With PBE0-D3(BJ), we obtain for the gas-phase reaction Rh(C2H4)2Cp → Rh(C2H4)Cp + C2H4 (remark: not checked against measurements) an enthalpy of reaction at 298 K of 171.8 kJ/mol and a ΔS$_{rxn}$ (298 K, 1 bar) of 159 J/(mol K).

Calculations on the gas-phase reaction Zr(NEt2)4 → Zr(NHEt)(NEt2)3 + C2H4 with r²SCAN-D4//PBE0-D3(BJ) (remark: not checked against measurements) yield an enthalpy of reaction at 298 K of 75.2 kJ/mol.

With optB88-vdW//PBE0-D3(BJ), we obtain for the gas-phase reaction cyclo[CH(CH3)CH2CH2CH2CH2] → cyclo[C(CH3)CH2CH2CH2CH] + H2 (remark: not checked against measurements) an enthalpy of reaction at 298 K of 88.5 kJ/mol.

Calculations on the gas-phase reaction ZnMeEt → ZnHMe + C2H4 with ωB97M-V//PBE0-D3(BJ) (remark: not checked against measurements) yield an enthalpy of reaction at 298 K of 99.2 kJ/mol, a free energy change ΔG for the reaction at 298 K, 1 bar of 62 kJ/mol, a free energy change ΔG for the reaction at 500 K, 1 bar of 36 kJ/mol and a free energy change ΔG for the reaction at 700 K, 1 bar of 9 kJ/mol.